Within linear response in r2SCAN, Y2Ta3Ge4 (P21/c) is found to have an electron-phonon coupling constant of 0.33.
Within linear response in r2SCAN, orthorhombic Ba2Zn5Ga3 (Amm2, orthorhombic) (spin-orbit: if heavy) is found to have an electron-phonon coupling constant of 0.59.
rhombohedral Mo2TcC (R-3m, rhombohedral) (spin-orbit: if heavy) was studied in linear response in r2SCAN, where its electron-phonon coupling constant equals 1.39.
orthorhombic Nb2B (Cmcm, orthorhombic) (spin-orbit: if heavy) was studied in linear response in r2SCAN, where its electron-phonon coupling constant equals 0.42.
BaCaGa4 (P6/mmm) (spin-orbit: if heavy) was studied in linear response in r2SCAN, where its electron-phonon coupling constant equals 0.46.
tetragonal Nb2Ge (I4/mcm, tetragonal) was studied in linear response in PBEsol, where its electron-phonon coupling constant equals 0.64.
Within linear response in r2SCAN, V3Mo3C5 (Cm) (spin-orbit: if heavy) is found to have an electron-phonon coupling constant of 0.50.
LaRhAs (I41md) (spin-orbit: if heavy) was studied in linear response in r2SCAN, where its electron-phonon coupling constant equals 0.60.
Within linear response in r2SCAN, cubic Li2CuSi (F-43m, cubic) (spin-orbit: if heavy) is found to have an electron-phonon coupling constant of 0.33.
tetragonal YZr2N3 (I4/mmm, tetragonal) was studied in linear response in PBEsol, where its electron-phonon coupling constant equals 0.59.
Within linear response in r2SCAN, ScZrNb4Cu3 (P4/nmm) (spin-orbit: if heavy) is found to have an electron-phonon coupling constant of 1.21.
Within linear response in r2SCAN, cubic Ti8N7 (Fm-3m, cubic) (spin-orbit: if heavy) is found to have an electron-phonon coupling constant of 0.95.
Within linear response in PBEsol, rhombohedral Li2AlB2 (R-3m, rhombohedral) is found to have an electron-phonon coupling constant of 0.68.
tetragonal CuBe4 (I4/m, tetragonal) (spin-orbit: if heavy) was studied in linear response in r2SCAN, where its electron-phonon coupling constant equals 0.44.
cubic perovskite BaNbO3 (Pm-3m, cubic) (spin-orbit: if heavy) was studied in linear response in r2SCAN, where its electron-phonon coupling constant equals 0.20.
Within linear response in r2SCAN, TiVTc2 (P4/mmm) is found to have an electron-phonon coupling constant of 0.36.
Within linear response in r2SCAN, hexagonal Ni3ZnN (P6_3/mmc, hexagonal) is found to have an electron-phonon coupling constant of 1.62.
Within linear response in r2SCAN, cubic HfTa3Nb4 (Im-3m, cubic) is found to have an electron-phonon coupling constant of 1.53.
hexagonal ScMoC2 (P6_3/mmc, hexagonal) was studied in linear response in r2SCAN, where its electron-phonon coupling constant equals 2.78.
Within linear response in r2SCAN, orthorhombic Pd3S (Cmcm, orthorhombic) (spin-orbit: if heavy) is found to have an electron-phonon coupling constant of 0.20.
hexagonal Ti2NbWC4 (P6_3/mmc, hexagonal) was studied in linear response in r2SCAN, where its electron-phonon coupling constant equals 0.57.
rhombohedral Nb2B2C (R-3m, rhombohedral) was studied in linear response in r2SCAN, where its electron-phonon coupling constant equals 1.06.
Within linear response in r2SCAN, orthorhombic Mo3Al2Ge4 (C222, orthorhombic) is found to have an electron-phonon coupling constant of 0.42.
tetragonal Ti5C4H (I4/m, tetragonal) (spin-orbit: if heavy) was studied in linear response in r2SCAN, where its electron-phonon coupling constant equals 0.42.